Calculations on AuBi2Sb2 (Aea2) with MACE-MPA-0 (machine-learned potential) yield a G_VRH of 3.83 GPa and a Young's modulus E in the Hill approximation of 11.23 GPa. Calculations on ScMg3 (Pm-3m) with PET-OMat-S (machine-learned potential) yield a G_VRH of 16.19 GPa, a Young's modulus E in the Hill approximation of 42.91 GPa, an elastic modulus C11 of 46.18 GPa, an elastic modulus C12 of 38.32 GPa, an elastic modulus C44 of 37.20 GPa and a Poisson's ratio (Hill) of 0.325. With PW91, we obtain for Li₃As (Fm-3m) a G_VRH of 30.84 GPa, a Young's modulus E in the Hill approximation of 72.34 GPa, an elastic modulus C11 of 56.30 GPa, an elastic modulus C12 of 27.15 GPa and an elastic modulus C44 of 50.66 GPa. Calculations on Sc3InGa2N6 (Cm) with MACE-MPA-0 (machine-learned potential) yield a G_VRH of 104.0 GPa, a Young's modulus E in the Hill approximation of 264.8 GPa, a Poisson's ratio (Hill) of 0.273, a speed of sound (longitudinal, polycrystalline) of 7.509 km s⁻¹, a transverse wave speed c_T in a polycrystalline solid of 4.194 km s⁻¹ and a Debye temperature from elastic wave velocities of 623.5 K. Calculations on Lu₂ScGa₉ (P-3m1) with PET-MAD-S 1.6 (machine-learned potential) yield a G_VRH of 52.99 GPa, a Young's modulus E in the Hill approximation of 128.0 GPa, an elastic modulus C11 of 143.9 GPa, an elastic modulus C12 of 37.37 GPa, an elastic modulus C13 of 38.15 GPa and an elastic modulus C33 of 142.6 GPa. Calculations on Zr2WTiSi4 (Pm) with SevenNet-l3i5 (machine-learned potential) yield a G_VRH of 67.02 GPa, a Young's modulus E in the Hill approximation of 176.5 GPa, a Poisson's ratio (Hill) of 0.317, a speed of sound (longitudinal, polycrystalline) of 6.064 km s⁻¹, a transverse wave speed c_T in a polycrystalline solid of 3.139 km s⁻¹ and a Debye temperature from elastic wave velocities of 414.6 K. Calculations on Cd2MgN2 (I4/mmm) with MACE-MPA-0 (machine-learned potential) yield a G_VRH of 22.60 GPa, a Young's modulus E in the Hill approximation of 62.85 GPa, an elastic modulus C11 of 158.1 GPa, an elastic modulus C12 of 76.68 GPa, an elastic modulus C13 of 55.71 GPa and an elastic modulus C33 of 167.7 GPa. With PET-OMAD-S (machine-learned potential), we obtain for KHgCl₃ (Pm-3m) a G_VRH of 9.56 GPa, a Young's modulus E in the Hill approximation of 26.23 GPa, an elastic modulus C11 of 52.98 GPa, an elastic modulus C12 of 24.32 GPa, an elastic modulus C44 of 7.26 GPa and a Poisson's ratio (Hill) of 0.371.